Tl2OsO2F4 (space group C2/m) / DFT-r2SCAN / field gradient Vzz (Tl) -2.51 ×10²¹ V/m² / field gradient's asymmetry (Tl) 0.75 / field gradient Vzz (O) -7.34 ×10²¹ V/m² / field gradient's asymmetry (O) 0.03 / quadrupole coupling size (O) 4.54 MHz / highest NQR line (O) 1.36 MHz
ScZrRhZn (space group P4mm) / DFT-r2SCAN / permittivity at 633 nm (ε1) -1.7 / permittivity at 633 nm (ε2) 22
Cr<sub>6</sub>CN (space group P-1) / DFT-r2SCAN / mean Bader basin volume (Cr) 11.7 Å³ / mean Bader basin volume (C) 10.3 Å³ / mean Bader basin volume (N) 9.4 Å³
FeNi<sub>14</sub>As (space group P4/mmm) / DFT-r2SCAN / volume 11 Å³ per atom
C<sub>12</sub>H<sub>10</sub>N<sub>6</sub> (space group P-1) / r²SCAN+rVV10 / electron density of states mass 5.4 m_e / effective density of conduction states at 300 K 3.2e+20 per cm³ / distance to the next conduction band 0.03 eV / hole mass 12 m_e / hole density of states mass 11 m_e / effective density of valence states at 300 K 9.7e+20 per cm³
CuScOS (space group P4/nmm) / DFT-r2SCAN / nearest neighbours (Sc–O) 2.08 Å / nearest neighbours (Cu–S) 2.39 Å
La4InSb2 (space group I-42d) / r²SCAN+rVV10 / site moments (La) 0.07 μB
Na<sub>3</sub>LaMn<sub>3</sub>O<sub>3</sub>(AsO<sub>4</sub>)<sub>3</sub> (space group P6<sub>3</sub>/m) / r²SCAN+U / nearest neighbours (As–O) 1.66 Å / nearest neighbours (Mn–O) 1.89 Å / nearest neighbours (Na–O) 2.29 Å / nearest neighbours (La–O) 2.53 Å
TiNiC (space group P-62m) / DFT-r2SCAN / states at the Fermi level per eV per atom of its element (Ti 3d) 0.27 / states at the Fermi level per eV per atom of its element (Ni 3d) 0.30 / states at the Fermi level per eV per atom of its element (C 2p) 0.094
LiUNbO<sub>6</sub> (space group P2<sub>1</sub>/c) / DFT-r2SCAN / mean Bader basin volume (Li) 3.5 Å³ / mean Bader basin volume (U) 14.3 Å³ / mean Bader basin volume (Nb) 9.3 Å³ / mean Bader basin volume (O) 15.6 Å³
Fr3PtH5 (space group P4/mbm) / r²SCAN+rVV10 / energy above hull 0.0 meV/atom / density 6.89 g/cm³ / formation energy with spin-orbit coupling -0.396 eV/atom
V3NiRu4 (space group I4/mmm) / DFT-r2SCAN / permittivity at 633 nm (ε1) -2.4 / permittivity at 633 nm (ε2) 47
GaV<sub>2</sub>O<sub>4</sub> (space group I4<sub>1</sub>/amd) / r²SCAN+U / quadrupole coupling size (V) 5.43 MHz / highest NQR line (V) 1.12 MHz / field gradient Vzz (O) 6.04 ×10²¹ V/m² / field gradient's asymmetry (O) 0.10 / quadrupole coupling size (O) 3.74 MHz / highest NQR line (O) 1.12 MHz
K<sub>4</sub>U<sub>5</sub>O<sub>15</sub>(TeO<sub>3</sub>)<sub>2</sub> (space group P-1) / DFT-r2SCAN / bulk over shear modulus 1.37 / longitudinal sound speed 3.46 km/s / transverse sound speed 2.11 km/s / mean sound speed 2.33 km/s / Debye temperature 269 K / minimum lattice thermal conductivity 0.64 W/(m K)
LaNiGa<sub>6</sub> (space group P4/mmm) / DFT-r2SCAN / absorption of a small sphere in water (400 to 700 nm) 11 μm²/μm³ / absorption of a small sphere in water (700 to 1350 nm) 5.1 μm²/μm³
tantalum pentabromide (space group C2/m) / DFT-HSE06 / calculated band gap 2.9 eV
CsErMnBr<sub>6</sub> (space group P312) / r²SCAN+U+rVV10 (remark: 4f levels left out) / energy above hull 39 meV/atom / density 4.03 g/cm³ / net moment without 4f moments 5 μB per formula unit
Rb<sub>3</sub>VO<sub>3</sub>S (space group P2<sub>1</sub>/m) / DFT-r2SCAN / elastic constant (C11) 31.4 GPa / elastic constant (C12) 10.9 GPa / elastic constant (C13) 18.8 GPa / elastic constant (C22) 51.0 GPa / elastic constant (C23) 19.9 GPa / elastic constant (C33) 57.5 GPa
V<sub>4</sub>FeGaC<sub>2</sub> (space group P-6m2) / DFT-r2SCAN / volume 12 Å³ per atom
RbK₂PuF₆ (space group P2₁/c, monoclinic) / r²SCAN+U / calculated band gap 2.2 eV
MgCoAl3 (space group Pnma) / DFT-r2SCAN / plasma frequency 3.92 eV / rms Fermi velocity 4.02 ×10⁵ m/s / resistivity times mean free path 13.8 ×10⁻¹⁶ Ω m² / lowest plasma frequency 3.40 eV / highest plasma frequency 4.77 eV / resistivity times mean free path along best axis 9.73 ×10⁻¹⁶ Ω m²
La4Ru2Au (space group Cc) / DFT-r2SCAN / plasma frequency 1.65 eV / rms Fermi velocity 2.19 ×10⁵ m/s / resistivity times mean free path 42.4 ×10⁻¹⁶ Ω m² / lowest plasma frequency 1.50 eV / highest plasma frequency 1.88 eV / resistivity times mean free path along best axis 35.2 ×10⁻¹⁶ Ω m²
TaIr<sub>2</sub> (space group C2/m), 193Ir nuclear gamma resonance (NGR) spectrum / DFT-r2SCAN / mean isomer shift against Ir metal 0.53 mm/s
NdCoSb<sub>3</sub> (space group Pbcm) / DFT-r2SCAN / electrons per atom (filled shells, Nd 5d) 2.3 / band centre from the Fermi level (filled shells, Nd 5d) -2.68 eV / electrons per atom (filled shells, Co 3d) 8.0 / band centre from the Fermi level (filled shells, Co 3d) -1.66 eV / electrons per atom (filled shells, Sb 5s) 1.6 / band centre from the Fermi level (filled shells, Sb 5s) -9.57 eV
YTiCo<sub>2</sub> (space group P4/mmm) / DFT-r2SCAN / absorption of a small sphere in water (400 to 700 nm) 11 μm²/μm³ / absorption of a small sphere in water (700 to 1350 nm) 4.5 μm²/μm³
GaVF<sub>4</sub> (space group C2/c) / r²SCAN+U / elastic constant (C46) -3.3 GPa
Fr<sub>3</sub>NaMn<sub>2</sub>Cl<sub>8</sub> (space group P-3m1) / r²SCAN+U+rVV10 / field gradient Vzz (Na) -0.35 ×10²¹ V/m² / field gradient's asymmetry (Na) 0.00 / quadrupole coupling size (Na) 0.891 MHz / highest NQR line (Na) 0.446 MHz / field gradient Vzz (Mn) -3.36 ×10²¹ V/m² / field gradient's asymmetry (Mn) 0.00
SrPd<sub>4</sub>Te<sub>2</sub> (space group P4<sub>2</sub>/mnm) / DFT-r2SCAN / interband ε2 (3 eV) 8.4 / interband ε2 (5 eV) 5.8
CoMn<sub>2</sub>N<sub>2</sub> (space group I4/mmm) / DFT-r2SCAN / nearest neighbours (Co–N) 1.82 Å / nearest neighbours (Mn–N) 2.08 Å
beryllium oxide (space group Pm-3n) / DFT-HSE06 / calculated band gap 7.1 eV [experimental value: BeO (P63mc): band gap 10.6 eV]
Cs<sub>8</sub>Ga<sub>5</sub>H<sub>15</sub> (space group Fd-3) / DFT-r2SCAN / bulk modulus 12 GPa
C<sub>10</sub>H<sub>18</sub>N<sub>8</sub>NiO<sub>2</sub> (space group P-1) / r²SCAN+rVV10 / hole mass (at 2° from [1−10]) 2.3 m_e / hole mass (at 2° from [110]) 35 m_e